DFT results

According to r2SCAN+U, InO4W (space group P21/c, no. 14) has an elastic constant (C46) of -40.7 GPa.